CdHgZn2S4 (P3m1) was studied in DFT-PBE, where its elastic stiffness constant C13 equals 39.84 GPa, its elastic stiffness constant C33 equals 113.7 GPa, its elastic stiffness constant C44 equals 18.87 GPa, its Poisson's ratio ν_H in the Hill approximation equals 0.334, its speed of sound (longitudinal, polycrystalline) equals 4.145 km/s and its polycrystalline shear wave velocity equals 2.071 km/s.
Al₂AsSb (R3m, #160) was studied in DFT-PBEsol, where its elastic stiffness constant C13 equals 33.08 GPa, its elastic stiffness constant C33 equals 120.0 GPa, its elastic stiffness constant C44 equals 28.99 GPa, its Poisson's ratio ν_H in the Hill approximation equals 0.271, its estimated Vickers hardness (empirical correlation) equals 4.965 GPa and its speed of sound (longitudinal, polycrystalline) equals 5.117 km/s.
Within PBE+D3(BJ), InGaSeTe (R3m, #160) is found to have an elastic stiffness constant C13 of 12.14 GPa, an elastic stiffness constant C33 of 34.45 GPa, an elastic stiffness constant C44 of 11.10 GPa and a Poisson's ratio ν_H in the Hill approximation of 0.248.
CsTlClBr (P4mm, #99) was studied in DFT-PBE, where its elastic stiffness constant C13 equals 4.31 GPa, its elastic stiffness constant C33 equals 17.25 GPa and its elastic stiffness constant C44 equals 2.08 GPa.
AuCuSn₂ (P3̄m1, #164) was studied in DFT-PBE, where its elastic stiffness constant C13 equals 51.57 GPa, its elastic stiffness constant C33 equals 142.8 GPa and its elastic stiffness constant C44 equals 35.62 GPa.
TiCrC₂ (R3̄m, #166) was studied in DFT-PBE (remark: doubtful), where its elastic stiffness constant C13 equals 161.5 GPa, its elastic stiffness constant C33 equals 543.1 GPa, its elastic stiffness constant C44 equals 212.4 GPa, its Poisson's ratio ν_H in the Hill approximation equals 0.221, its speed of sound (longitudinal, polycrystalline) equals 9.916 km/s and its polycrystalline shear wave velocity equals 5.932 km/s.
Sc₂Ga₃AlN₆ (P3m1, #156) was studied in DFT-PBEsol, where its elastic stiffness constant C13 equals 96.57 GPa, its elastic stiffness constant C33 equals 480.2 GPa, its elastic stiffness constant C44 equals 111.2 GPa and its Poisson's ratio ν_H in the Hill approximation equals 0.253.
Within DFT-PBEsol, MgCdSn₂O₆ (R3, #146) is found to have an elastic stiffness constant C13 of 84.44 GPa, an elastic stiffness constant C33 of 186.6 GPa and an elastic stiffness constant C44 of 48.89 GPa.